We ran r2SCAN on germanium(IV) selenide (#122) (-1.5% equibiaxial strain in (110), other strain components zero) and found that its strain energy per atom is 2.196 meV per atom and its direction-averaged in-plane stress σip (positive for tension) is -0.863 GPa. We ran MACE-MPA-0 (machine-learned potential) on RhRuMnGe (#216) (-3% equibiaxial strain in (001), other strain components zero) and found that its strain energy per atom is 43.15 meV per atom and its direction-averaged in-plane stress σip (positive for tension) is -17.89 GPa. We ran PET-MAD-S 1.6 (machine-learned potential) on Sn3Rh5 (#65) (-1.2% (001) biaxial strain) and found that its strain energy per atom is 3.064 meV per atom and its direction-averaged in-plane stress σip (positive for tension) is -2.611 GPa. We ran MACE-MPA-0 (machine-learned potential) on CdPb2S2Se (#44) ([001], [100] shear strain component = +0.75%) and found that its strain energy per atom is 0.084 meV per atom and its shear stress is 0.148 GPa. We ran PBEsol on alpha-germanium monotelluride ([1-100], [11-20] shear strain component = +3%) and found that its strain energy per atom is 3.197 meV per atom and its shear stress is 1.300 GPa. We ran r2SCAN+rVV10 on SnGeSSe (P21/m) (-2% biaxial strain in the (001) plane) and found that its strain energy per atom is 6.148 meV per atom and its direction-averaged in-plane stress σip (positive for tension) is -2.019 GPa. When TiSHCl (R3m) (+0.8% biaxial strain in the (0001) plane) is calculated with CHGNet 0.3.0+D3(BJ) (machine-learned potential), the strain energy per atom is 0.760 meV per atom and the direction-averaged in-plane stress σip (positive for tension) is 0.991 GPa. We ran PET-MAD-S 1.6 (machine-learned potential) on Pb4HgTe5 (I4/mmm) (+2% biaxial strain in the (001) plane, other dimensions held) and found that its strain energy per atom is 8.491 meV per atom and its direction-averaged in-plane stress σip (positive for tension) is 1.890 GPa.